Computed values

## monoclinic ZnInGeAs₃ (Cm)
r2SCAN meta-GGA results
density of states within about 0.2 eV of the Fermi energy: 0.013 states/eV per atom